Computed values

Within PBEsol+DMFT, Sc substituting for Fe in FeCo2Ga (space group Fm-3m) (1 in 8) is found to have a maximum long-time d-shell magnetic moment in the paramagnetic phase of 2.582 μ_B and a largest equal-time local magnetic moment of any d shell of 2.788 μ_B.

TlInCdGeSe4 (space group I222) was studied in r²SCAN, where its average electron effective mass equals 0.48 mₑ.